First-principles data

With r2SCAN+rVV10, we obtain for a single Y adatom on monolayer MoS2 a shortest distance to an S atom at the transition state of the lowest-barrier hop of 2.36 Å, a perpendicular height at the transition state for the most favourable hop, referenced to the clean surface's highest atom of 1.49 Å, a q$_{Bader}$(TS), lowest-barrier hop of 1.67 e and an adatom local spin magnetic moment, magnitude, by Hirshfeld analysis at the saddle of the minimum-barrier hop of 0.30 Bohr magnetons.
With RPBE, we obtain for a single copper adatom on the (0001) surface of cobalt with quarter-monolayer sulfur coverage (remark: the added element's arrangement is assumed) a nearest-neighbor S distance at the lowest-energy site of 2.33 Å, an adatom z coordinate at its ground-state site, with the clean surface's topmost atom at z = 0 of 0.38 Å, a QTAIM (Bader) charge at the minimum-energy site of 0.39 e and an abs(m$_{s}$) of the adatom from Hirshfeld partitioning, lowest-energy adsorption site of 0.07 Bohr magnetons.
With r2SCAN+rVV10, we obtain for a single Mo adatom on one-layer WS$_{2}$ (remark: functionals disagree on its spin) a shortest distance to an S atom at the transition state of the lowest-barrier hop of 2.69 Å, a perpendicular height at the transition state for the most favourable hop, referenced to the clean surface's highest atom of 2.19 Å, a q$_{Bader}$(TS), lowest-barrier hop of 0.40 e and an adatom local spin magnetic moment, magnitude, by Hirshfeld analysis at the saddle of the minimum-barrier hop of 5.10 Bohr magnetons.